Calculated properties

[r²SCAN+U] monoclinic MnWO4 (space group P2/c) (remark: without scattering by spins): lattice thermal conductivity along a at 300 K by the Boltzmann equation in r2SCAN+U = 5.05 W/(m K), lattice thermal conductivity along b at 300 K by the Boltzmann equation in r2SCAN+U = 3.60 W/(m K), lattice thermal conductivity along c at 300 K by the Boltzmann equation in r2SCAN+U = 7.65 W/(m K), lattice thermal conductivity in its best direction at 300 K by the Boltzmann equation in r2SCAN+U = 7.68 W/(m K), mean lattice thermal conductivity with one isotope of each element at 300 K by the Boltzmann equation in r2SCAN+U = 5.45 W/(m K)
[HSE06+D3] chalcopyrite BeSnP2: magnetic moment = 0.00 μB/atom
[r²SCAN+rVV10] tetragonal SrLa2Se4 (space group I-42d): density = 5.96 g/cm³, energy above competing phases = -16 meV/atom, cohesive energy = 5.40 eV/atom
[r2SCAN] monoclinic Sr3Ir2O7 (space group P2/c): formation energy = -2.02 eV/atom
[derived from AMSET without the carriers' screening of phonons (r²SCAN's bands fitted to HSE06's, with spin-orbit coupling), and from the phonons' Boltzmann equation (r²SCAN)] tetragonal B2CS (space group I-42d): peak figure of merit with electrons at 900 K for the lattice scaled from 300 K = 0.071
[r2SCAN] rhombohedral CdGa4Sb4Se (11-20) surface (space group R3m): surface energy = 0.52 J/m2
[MPB, on r²SCAN with the gap of HSE06] chalcopyrite ZnSiAs2 (remark: the shortest wavelength that was tried): shortest wavelength at which a waveguide's dispersion is anomalous = 779 nm
[HSE06] orthorhombic K2AgP (space group Cmcm): calculated band gap = 1.83 eV
[r²SCAN+rVV10] trigonal Bi3TeS2 (space group P-3m1): density = 7.59 g/cm³, energy above competing phases = 25 meV/atom, cohesive energy = 3.02 eV/atom, states at Fermi level = 0.075 per eV per atom
[r²SCAN+rVV10] hexagonal HfB2: spin polarisation of the current, negative for the minority spin = 0.00 %, root-mean-square Fermi velocity = 9.83 10⁵ m/s, lowest plasma frequency of any direction = 4.71 eV, resistivity times mean free path = 22.5 10⁻¹⁶ Ω m², resistivity times mean free path, along the best axis = 22.3 10⁻¹⁶ Ω m², resistivity times mean free path, along the worst axis = 22.9 10⁻¹⁶ Ω m²
[r²SCAN with the gap of HSE06, with independent particles] tetragonal spinel Mn2TiO4: film's extinction coefficient k at 248 nm = 0.72, film's refractive index n at 248 nm = 2.25
[r2SCAN] TlAsF6 (space group R-3): electronic permittivity by r2SCAN = 2.45
[HSE06] orthorhombic Rb2SeO4 (space group Pnma): calculated least direct gap = 5.97 eV, calculated band gap with spin-orbit coupling = 5.97 eV
[r2SCAN] hexagonal HfSe (space group P-6m2): mean absorption of a small sphere in water from 400 to 700 nm = 12.0 μm² per μm³
[DD-r²SCANH with spin-orbit coupling] LiNbO3-type ZnTiO3 (space group R3c): calculated band gap = 4.96 eV [measured: ZnTiO3 (R-3): band gap = 3.06 eV]
[Eliashberg theory (on r²SCAN's linear response, with PBEsol's spin-orbit correction)] hexagonal Hf2GaN (space group P63/mmc): product of λ and the phonons' mean square energy in r2SCAN, with any correction for spin-orbit coupling = 289 meV², logarithmic mean energy of the phonons that couple in r2SCAN, with any correction for spin-orbit coupling = 17.2 meV
[r2SCAN] Ca6GeO8 (space group Fm-3m): magnetic moment = 0.00 μB/atom
[strained cells' stresses (r²SCAN+rVV10)] rhombohedral RhTe6I3 (space group R-3c): longitudinal modulus, as AMSET was given it = 32 GPa
[r²SCAN+U] triclinic CuWO4: magnetic moment = 0.00 μB/atom
[r²SCANh] monoclinic SrCaLaBiO6 (space group Pc): calculated band gap = 3.89 eV
[the Boltzmann equation for a metal (on r²SCAN's electron-phonon coupling, with PBEsol's spin-orbit correction)] tetragonal HfTaN (space group P4/nmm): mean free path of electrons at 300 K in r2SCAN, with any correction for spin-orbit coupling = 5.1 nm, phonon-limited resistivity at 300 K in r2SCAN, with any correction for spin-orbit coupling = 28.91 μΩ cm, resistivity at 300 K of a square wire 8 nm wide in r2SCAN, with any correction for spin-orbit coupling = 43.4 μΩ cm, Drude lifetime of the electrons at 300 K = 7.36 fs, ratio of the highest to the lowest resistivity by direction in r2SCAN, with any correction for spin-orbit coupling = 1.27, phonon-limited resistivity at 300 K along the best direction in r2SCAN, with any correction for spin-orbit coupling = 26.84 μΩ cm
[r2SCAN] D022 TaGa3, wavelength: 2880, thickness: 10: least plasma energy over polarisations = 2.45 eV, ratio of the second-greatest to the greatest of the three principal plasma energies = 1, reflectance at 2880 nm = 46 %, plasmonic quality −ε1/ε2 at 2880 nm = 0.02, lightness L* = 77, redness a* = 2
[DD-RSH-CAM with spin-orbit coupling] trigonal Sr3Al3Ge2SbO14 (space group P321): calculated excess of the least direct gap over the band gap by DD-RSH-CAM = 0.08 eV
[derived from Eliashberg theory (on r²SCAN's linear response, with PBEsol's spin-orbit correction)] tetragonal ThRe2Al2B (space group P4/mmm): depairing current density without defects = 0.00 MA/cm²
[r2SCAN] double perovskite Sr2MgUO6: formation energy = -3.31 eV/atom
[r²SCAN+rVV10] tetragonal Hg2GeSiSb4 (space group I-4): magnetic moment = 0.00 μB/atom
[PET-OMAD, anharmonic (SCPH), on a structure that the potential relaxed and DFT didn't] orthorhombic Sc3PS2 (space group Immm), temperature: 300: lowest static frequency in the superlattice at 300 K by SCPH in a learned potential = 51 cm⁻¹, static frequency of the softest mode that doubles the cell at 300 K by SCPH in a learned potential = 92 cm⁻¹, anharmonicity σ, with zero-point motion, at 300 K by SCPH in a learned potential = 0.19, vibrational free energy at 300 K by SCPH in a learned potential = 11.7 meV per atom, temperature from which it is stable by SCPH in a learned potential = 0.0 K, anharmonicity σ, without zero-point motion, at 300 K by SCPH in a learned potential = 0.18
[r2SCAN] triclinic Fe13Pb2 (space group P-1): volume = 13.4 Å³/atom
[r²SCAN+rVV10] ZnAlON (space group Pmc21): density = 4.64 g/cm³, energy above competing phases = -3 meV/atom, cohesive energy = 5.00 eV/atom
[the Boltzmann equation for a metal (r²SCAN, scaled by Ziman's formula, with PBEsol's spin-orbit correction)] monoclinic Rh4GeSb3 (space group Pm): phonon-limited resistivity at 77 K by Ziman's formula in r2SCAN, with any correction for spin-orbit coupling = 7.76 μΩ cm
[r2SCAN] BaNiO3 (space group Pm-3m): density = 6.75 g/cm³, energy above competing phases = 310 meV/atom, cohesive energy = 4.69 eV/atom, states at Fermi level = 1.01 per eV per atom
[r²SCAN with the gap of HSE06, with independent particles] cubic Ba3MoO6 (space group Fm-3m): highest principal refractive index at 450 nm = 2.26